{"formula": "β-NbON", "xc": "a calculation of effective masses (r2SCAN on HSE06's structure, without spin-orbit coupling)", "electron density-of-states effective mass [mₑ]": 1.32, "m*_DOS,h [mₑ]": 2.98, "avg. m_h* [mₑ]": 1.44, "smallest vertical gap to the next band up among states near the conduction band edge [eV]": 0.32, "electron effective mass in the lightest direction [mₑ]": 1.09, "electron effective mass in the heaviest direction [mₑ]": 1.73}
{"formula": "monoclinic Ga2Te5", "sg": "C2/m", "xc": "a calculation of effective masses (r2SCAN on HSE06+D3's structure, without spin-orbit coupling)", "electron density-of-states effective mass [mₑ]": 1.42, "m*_DOS,h [mₑ]": 0.84, "avg. m_h* [mₑ]": 0.33, "smallest vertical gap to the next band up among states near the conduction band edge [eV]": 0.27, "electron effective mass in the lightest direction [mₑ]": 0.32, "electron effective mass in the heaviest direction [mₑ]": 3.34}